Computed values

Compound, Symmetry, System, Functional, Remark, Surface formation energy [J m-2]
trigonal BaMnWO6(11-20) surface, No. 149, d_slab = 5.1 Å, SevenNet-l3i5 (machine-learned potential), -, 0.63
tetragonal In5AsSb4(100) surface, No. 82, d_slab = 5.1 Å, MACE-MPA-0+D3(BJ) (machine-learned potential), -, 0.70
tetragonal HoRu2Si2(100) surface, No. 139, d_slab = 4.1 Å, r²SCAN, -, 2.32
Sc5SbSe5, C2/m, "(100) surface, 17.3 Å film", r2SCAN+SOC, doubtful: it includes the strain energy of another functional's geometry, 1.29
tetragonal Hf3TaRh2(110) surface, No. 123, d_slab = 9.2 Å, PBEsol, -, 2.04
Mg6AuGa, I4/mmm, "(100) surface, 4.9 Å film", HSE06, doubtful: it includes the strain energy of another functional's geometry, 0.65
monoclinic Al5P3As2(100) surface, No. 5, d_slab = 17.6 Å, PET-MAD-S 1.6 (machine-learned potential), -, 1.58
rhombohedral SnGeSeTe(010) surface, No. 160, d_slab = 6.3 Å, LDA, doubtful: it includes the strain energy of another functional's geometry, 0.51
TaNbGe4, C2/m, "(110) surface, 9.4 Å film", HSE12+SOC, doubtful: it includes the strain energy of another functional's geometry, 1.85
MgCdO2, Pmmn, "(010) surface, 4.5 Å film", HSE06, -, 0.68
tetragonal TaNbIn(100) surface, No. 107, d_slab = 3.5 Å, r²SCAN, -, 2.16
orthorhombic Zr2TaGe6(001) surface, No. 21, d_slab = 13.9 Å, PET-MAD-S 1.6 (machine-learned potential), -, 1.45
tetragonal LaSb2(100) surface, No. 129, d_slab = 4.5 Å, N12, -, 0.71
tetragonal NbVRu2(110) surface, No. 123, d_slab = 6.2 Å, r²SCAN, -, 2.80
B19 NbPt(100) surface, -, d_slab = 11.5 Å, HSE06, doubtful: it includes the strain energy of another functional's geometry, 2.40
rhombohedral Sc4PdZnGa2(11-20) surface, No. 166, d_slab = 7.0 Å, HSE06, doubtful: it includes the strain energy of another functional's geometry, 1.36